DFT results

- InAs (F-43m), in compression along [110], other stresses relaxed: r²SCAN (remark: past the first instability in r2SCAN) d(In–As) of the most stretched bond at compressive strain ε<sub>c</sub> = 14% 2.624 Å, d(In–As) of the most stretched bond at compressive strain ε<sub>c</sub> = 16% 2.621 Å, d(In–As) of the most stretched bond at compressive strain ε<sub>c</sub> = 18% 2.625 Å, d(In–As) of the most stretched bond at compressive strain ε<sub>c</sub> = 19% 2.630 Å, d(In–As) of the most stretched bond at compressive strain ε<sub>c</sub> = 20% 2.643 Å